{"formula": "Cd24Zn7NiO32", "sg": "No. 8", "xc": "HSE06", "calculated band gap [eV]": 0.52}
{"formula": "SnSbTe3", "sg": "No. 11", "xc": "HSE06", "calculated band gap [eV]": 0.00}
{"formula": "ScHfOs2(310) surface", "sg": "No. 225", "xc": "r2SCAN", "surface energy σ [J/m²]": 2.82}
{"formula": "AgSbTe2", "sg": "No. 166", "xc": "r2SCAN+rVV10", "density ρ [g cm⁻³]": 7.21, "E_compound − E_competing phases [meV per atom]": 13, "cohesive energy [eV atom⁻¹]": 2.82, "Fermi-level density of states [per eV per atom]": 0.24, "expt.": "AgSbTe2 (Fm-3m): density 7.12 g/cm³ (X-ray density)"}
{"formula": "Zr3TaN2(112) surface", "sg": "No. 63", "xc": "r2SCAN", "surface energy σ [J/m²]": 2.36}
{"formula": "AgCuCdSnSe4", "sg": "No. 82", "xc": "r2SCAN+rVV10", "E [GPa]": 43}
{"formula": "C15 SrPd2(100) surface", "xc": "r2SCAN", "electron work function [eV]": 3.05}
{"formula": "Ta5Mo", "sg": "No. 123", "xc": "LDA", "net magnetization [Bohr magnetons per atom]": 0.00}